Calculated properties

| compound | space group | case | method | density of states within about 0.4 eV of the Fermi level [states/eV per atom] |
|---|---|---|---|---|
| RuAl12 | Im-3 | neutral C interstitial, 26-atom cell | LDA | 0.321 |
| Ti2Al5 | I4/mmm | Ta substituting for Ti, 1 in 10 | TPSS | 0.680 |